Simulation summary

Crystal	System	Functional	Remark	Result
wurtzite ZnS containing 25 at.% cadmium relative to total cations	zero stress, one Zn36Cd12S48 special quasirandom structure (SQS), single-domain	HSE06 hybrid DFT	not checked against measurements	stiffness tensor element c11 111 GPa; stiffness tensor element c12 54 GPa; stiffness tensor element c13 43 GPa; stiffness tensor element c33 127 GPa; stiffness tensor element c44 25 GPa
polar orthorhombic HfO2 (space group 29) with cation-site Ca at 3.12% and compensating O vacancies on 1.56% of the O sublattice	stress-free, one Hf31CaO63 SQS, monodomain, 1 = long axis, 3 = polarization direction with fluorite as the nonpolar reference	DFT (PBEsol)	not checked against measurements	stiffness tensor element c11 376 GPa; stiffness tensor element c22 382 GPa; stiffness tensor element c33 380 GPa; stiffness tensor element c23 128 GPa; stiffness tensor element c13 118 GPa; stiffness tensor element c12 149 GPa
polar orthorhombic (space group No. 29) HfO2 with Y on 6.25% of cation sites, compensating V_O on 1.56% and uncompensated V_O on 3.12% of O sites	stress-free, one Hf30Y2O61 SQS, monodomain, 1 = long axis, 3 = polarization direction with fluorite as the nonpolar reference	DFT (PBEsol)	not checked against measurements; an electronic state is unsure	stiffness tensor element c11 361 GPa; stiffness tensor element c22 363 GPa; stiffness tensor element c33 348 GPa; stiffness tensor element c23 123 GPa; stiffness tensor element c13 116 GPa; stiffness tensor element c12 149 GPa
Mo-substituted orthorhombic Pca2_1 Hf0.5Zr0.5O2 (Mo on 12.5% of cation sites) compensated by vacancies on 6.25% of cation sites	stress-free, one Zr14Hf12Mo4O64 SQS, monodomain, 1 = long axis, 3 = polarization direction with fluorite as the nonpolar reference	DFT (PBEsol)	not checked against measurements	stiffness tensor element c11 196 GPa; stiffness tensor element c22 277 GPa; stiffness tensor element c33 276 GPa; stiffness tensor element c23 107 GPa; stiffness tensor element c13 61 GPa; stiffness tensor element c12 96 GPa
wurtzite GaN with Be on 25% of the cation sites and Si on 25% of the cation sites	stress-free, one quasi-random Ga24Be12Si12N48 cell, single domain	HSE06 hybrid DFT	not checked against measurements	stiffness tensor element c11 383 GPa; stiffness tensor element c12 119 GPa; stiffness tensor element c13 98 GPa; stiffness tensor element c33 422 GPa; stiffness tensor element c44 118 GPa
polar orthorhombic (Pca21) ZrO2 with Y on 12.5% of the cation sites and W on 6.25% of the cation sites	stress-free, one quasi-random Zr26Y4W2O64 cell, single domain, axis 1 the long one and 3 along the polarization as counted from fluorite	r2SCAN meta-GGA	not checked against measurements	stiffness tensor element c11 287 GPa; stiffness tensor element c22 344 GPa; stiffness tensor element c33 349 GPa; stiffness tensor element c23 114 GPa; stiffness tensor element c13 83 GPa; stiffness tensor element c12 107 GPa
polar orthorhombic ZrO2 (space group 29) with cation-site La at 6.25% and compensating O vacancies on 1.56% of the O sublattice	(001)-oriented film, ε = +3% (biaxial), one Zr30La2O63 special quasirandom structure, monodomain, x1 along the long cell axis, x3 along P referenced to fluorite	r2SCAN+rVV10	not checked against measurements	stiffness tensor element c11 116 GPa; stiffness tensor element c22 301 GPa; stiffness tensor element c33 302 GPa; stiffness tensor element c23 91 GPa; stiffness tensor element c13 35 GPa; stiffness tensor element c12 13 GPa
wurtzite AlN containing 16.7 at.% yttrium relative to total cations	(0001) monodomain film, in-plane biaxial strain 0%, a single quasi-random Al40Y8N48 configuration	r2SCAN meta-GGA	not checked against measurements	stiffness tensor element c11 317 GPa; stiffness tensor element c12 137 GPa; stiffness tensor element c13 116 GPa; stiffness tensor element c33 291 GPa; stiffness tensor element c44 97 GPa
wurtzite AlN with 25% Zn and 12.5% V on the cation sublattice	zero stress, one Al30Zn12V6N48 special quasirandom structure (SQS), single-domain	HSE06 hybrid DFT	not checked against measurements	stiffness tensor element c11 327 GPa; stiffness tensor element c12 131 GPa; stiffness tensor element c13 110 GPa; stiffness tensor element c33 301 GPa; stiffness tensor element c44 90 GPa
wurtzite AlN with Be on 8.33% of the cation sites and Ge on 8.33% of the cation sites	stress-free, one quasi-random Al40Be4Ge4N48 cell, single domain	r2SCAN+rVV10	not checked against measurements	stiffness tensor element c11 403 GPa; stiffness tensor element c12 136 GPa; stiffness tensor element c13 104 GPa; stiffness tensor element c33 377 GPa; stiffness tensor element c44 121 GPa
polar orthorhombic Hf0.25Zr0.75O2 (space group 29) with cation-site Gd at 12.5% and compensating O vacancies on 3.12% of the O sublattice	stress-free, one Zr21Hf7Gd4O62 SQS, monodomain, 1 = long axis, 3 = polarization direction with fluorite as the nonpolar reference	HSE06 hybrid DFT	not checked against measurements; the polar phase is strongly distorted; a more distorted form of the stress-free polar phase is lower; linear only in small strains	stiffness tensor element c11 285 GPa; stiffness tensor element c22 384 GPa; stiffness tensor element c33 381 GPa; stiffness tensor element c23 123 GPa; stiffness tensor element c13 80 GPa; stiffness tensor element c12 97 GPa
wurtzite Ga0.75Sc0.25N containing 2.08 at.% gadolinium relative to total cations	zero stress, one Ga35Sc12GdN48 special quasirandom structure (SQS), single-domain	DFT (PBEsol)	not checked against measurements	stiffness tensor element c11 278 GPa; stiffness tensor element c12 134 GPa; stiffness tensor element c13 115 GPa; stiffness tensor element c33 246 GPa; stiffness tensor element c44 73 GPa